Within rev-vdW-DF2 with spin-orbit coupling, a 6-layer MoS₂ slab with layer registry AbA BcB CaC AbA CaC BcB, anions in capitals (stacking sequence read from the bottom up, capital letters denote anions) (remark: not checked against measurements) is found to have a difference in mean electrostatic potential at the atomic sites (layer 2 minus layer 1, counted from the bottom) of -53.1 mV, a difference in mean electrostatic potential at the atomic sites (layer 3 minus layer 2, counted from the bottom) of -63.2 mV, a difference in mean electrostatic potential at the atomic sites (layer 4 minus layer 3, counted from the bottom) of -61.6 mV, a difference in mean electrostatic potential at the atomic sites (layer 5 minus layer 4, counted from the bottom) of 61.5 mV and a difference in mean electrostatic potential at the atomic sites (layer 6 minus layer 5, counted from the bottom) of 53.0 mV.
a 5-layer stack of InSe in AbbA CaaC BccB CaaC AbbA stacking (stacking sequence read from the bottom up, capital letters denote anions) was studied in HSE06 on r2SCAN+rVV10 geometries (remark: not checked against measurements), where its difference in mean electrostatic potential at the atomic sites (layer 2 minus layer 1, counted from the bottom) equals 13.3 mV, its difference in mean electrostatic potential at the atomic sites (layer 3 minus layer 2, counted from the bottom) equals 1.0 mV, its difference in mean electrostatic potential at the atomic sites (layer 4 minus layer 3, counted from the bottom) equals -0.9 mV and its difference in mean electrostatic potential at the atomic sites (layer 5 minus layer 4, counted from the bottom) equals -13.3 mV.
Within r2SCAN+rVV10, GaSe 4-layer slab, AbbA/BccB/CbbC/AccA stacking (stacking sequence read from the bottom up, capital letters denote anions) (remark: not checked against measurements) is found to have a difference in mean electrostatic potential at the atomic sites (layer 2 minus layer 1, counted from the bottom) of -11.2 mV, an areal density of electrons transferred upward from layer 1 to layer 2 of 0.60 ×10¹² cm⁻², a difference in mean electrostatic potential at the atomic sites (layer 3 minus layer 2, counted from the bottom) of 0.0 mV, an areal density of electrons transferred upward from layer 2 to layer 3 of 0.00 ×10¹² cm⁻², a difference in mean electrostatic potential at the atomic sites (layer 4 minus layer 3, counted from the bottom) of 11.2 mV and an areal density of electrons transferred upward from layer 3 to layer 4 of -0.60 ×10¹² cm⁻².